Calculated properties

ScZr2Ru3 (P4/mmm) / DFT (r2SCAN) / volume-normalized absorption cross section of a small nanosphere in water (400–700 nm) 11 μm²/μm³ / volume-normalized absorption cross section of a small nanosphere in water (700–1350 nm) 5.4 μm²/μm³
ScRuRhSb (F-43m) / DFT (r2SCAN) / volume-normalized absorption cross section of a small nanosphere in water (400–700 nm) 9.5 μm²/μm³ / volume-normalized absorption cross section of a small nanosphere in water (700–1350 nm) 3.3 μm²/μm³
Y<sub>3</sub>Ag<sub>2</sub>Al<sub>3</sub> (Cmcm) / DFT (r2SCAN) / volume-normalized absorption cross section of a small nanosphere in water (400–700 nm) 25 μm²/μm³ / volume-normalized absorption cross section of a small nanosphere in water (700–1350 nm) 6.3 μm²/μm³
Sc<sub>4</sub>Cu<sub>2</sub>AgAl (R-3m) / DFT (r2SCAN) / volume-normalized absorption cross section of a small nanosphere in water (400–700 nm) 21 μm²/μm³ / volume-normalized absorption cross section of a small nanosphere in water (700–1350 nm) 9.5 μm²/μm³